DFT results

Compound  Space group  System  Method  Static permittivity, as AMSET was given it  Polar phonon's effective energy [meV]
orthorhombic Ge₂As₂Se  No. 36  temperature: 600, bands: hse06, carriers: electrons, doping: 19  phonons at Γ and the response to a field (r²SCAN+rVV10)  14.1  21